crystal; case; theory; remark; result
the gas-phase dissociative electron attachment e⁻ + CuFCl → CuF + Cl⁻; -; r²SCAN-D4//ωB97X-D3(BJ); "not checked against measurements; an electronic state is unsure"; thermochemical threshold energy at 0 K -0.19 eV
amorphous Al2O3 surface with an OH density of 7.2 nm⁻²; "isopropoxodimethylaluminium adsorbed on a full inhibitor layer of bis(dimethylamino)dimethylsilane (bound by SiMe2(NMe2)2 + H* → SiC4H12N* + C2H7N; 1.8 per nm²), less one molecule per cell,, 1.11 nm² surface unit cell, gas-phase pressure of 10 Pa"; transition-state theory on rev-vdW-DF2//r²SCAN+rVV10; "not checked against measurements; one patch of a glass that a learned potential made; the slab has a lower form; with estimated vibrations"; log10 of the equilibrium fractional coverage by the intact molecule, ignoring reactions (250 °C) 0.0